DFT results

formula, system, method, remark, result
"silanol-terminated SiO2(101) in the α-cristobalite structure, αOH = 4.9 OH/nm² (single silanols only)", "reaction O-Zr(NMe2)3* + H2O → O-Zr(NMe2)2(OH)* + HNMe2 (co-reactant's ligand exchange; following O-H* + Zr(NMe2)4 → O-Zr(NMe2)3* + HNMe2; the grafted Zr is bonded to one O and one OH of the surface), in-plane supercell area 1.63 nm²", r2SCAN+rVV10, not checked against measurements; the starting surface has a lower form, "adsorption energy before reaction (negative if bound) -0.79 eV; reaction energy (from the separated reactants to the separated products, at the best site found) -0.66 eV"
"Si(100)-(2×1), with one Cl on each dimer atom", "etch step Cl2(g) → Cl (on a further Si) + Cl (on a further Si), with the surface's Si-Si parted (the first reaction of Cl2 near the C-Si back bond of (*Si)2CCl2; once the site has reacted with 1 Cl2; C in place of the reacting Si atom), 1.18 nm² cell", rev-vdW-DF2//r2SCAN+rVV10, not checked against measurements; includes the strain of a crowded layer, adsorption energy before reaction (negative if bound) -0.22 eV; reaction energy (from the separated reactants to the product) -1.56 eV